Computed values

Ba2ScAlS5 in Cmc21 (at 300 K) was studied in r2SCAN+rVV10, where its cubic forces at classical thermal displacements percent of harmonic equals 19, its four phonon percent of heat carrying phonons scattering equals 7 and its tunnelling percent of conductivity equals 4.
Ba2ScSbO6 in Fm-3m (at 300 K) was studied in DFT-r2SCAN, where its cubic forces at classical thermal displacements percent of harmonic equals 14, its four phonon percent of heat carrying phonons scattering equals 7 and its tunnelling percent of conductivity equals 3.